Simulation summary

Q: What does r²SCAN give for a Ga atom (bonded to 4 O; 3.98 Å from the defect) at an O vacancy holding one H (charge -1; as H on metal; the missing O was bonded to 2 In and 2 Zn; nearest metals In at 1.7 Å, Zn at 1.8 Å, In at 2.1 Å, Zn at 2.3 Å and Ga at 3.4 Å) in low-density a-InGaZnO4 (ρ = 5.24 g/cm³) (remark: such values missed their lab check; a learned potential made the glass; it may ionize in a larger cell; metals trap two of the electrons, and in HSE06 such forms are almost never as stable as charge +1)?
A: The quadrupole interaction constant C_Q of the ⁷¹Ga nucleus is 5.5 MHz and the quadrupole asymmetry parameter η is 0.78.